Computed values

Formula  Case  Method  Remark  Initial-state Zn 1s binding-energy shift (relative to its element's mean in the defect-free film) [eV]  Initial-state Zn 1s binding-energy shift (relative to the same atom without the defect) [eV]
amorphous ternary oxide containing indium and zinc in a mole ratio of 1 to 2  Zn atom (bonded to 5 O; 2.45 Å from the defect) at interstitial H (charge +1; as a hydroxyl; nearest metals Zn at 2.4 Å, Zn at 2.5 Å, Zn at 2.6 Å, In at 2.7 Å and Zn at 3.0 Å)  DFT-r2SCAN  not checked against measurements; a learned potential made the glass; without the cell's charged background, about 0.2 eV higher per unit of positive charge; with the core hole its sign may differ  -0.06  0.05
amorphous Ga-Zn oxide (Ga:Zn = 1:5)  Zn atom (bonded to 4 O; 3.28 Å from the defect) at an O vacancy with one H 2.6 Å away (charge -1; as H on metal; the missing O was bonded to 1 Ga and 2 Zn; the metals nearest to the vacant site are Zn at 1.4 Å, Zn at 1.5 Å, Zn at 1.8 Å, Ga at 2.5 Å and Zn at 2.9 Å)  DFT-r2SCAN  not checked against measurements; a learned potential made the glass; it may ionize in a larger cell; metals trap two of the electrons, and in HSE06 such forms are almost never as stable as charge +1; without the cell's charged background, about 0.2 eV higher per unit of positive charge; with the core hole its sign may differ  -0.20  0.04
amorphous ternary oxide containing indium and zinc in a mole ratio of 1 to 3  Zn atom (bonded to 4 O; 2.95 Å from the defect) at interstitial H (charge -1; as a hydroxyl; nearest metals In at 2.6 Å, Zn at 2.7 Å, In at 2.7 Å, Zn at 2.9 Å and Zn at 2.9 Å)  DFT-r2SCAN  not checked against measurements; a learned potential made the glass; it may ionize in a larger cell; metals trap two of the electrons, and in HSE06 such forms are almost never as stable as charge +1; includes a lasting rearrangement of the glass; without the cell's charged background, about 0.2 eV higher per unit of positive charge; with the core hole its sign may differ  0.38  0.54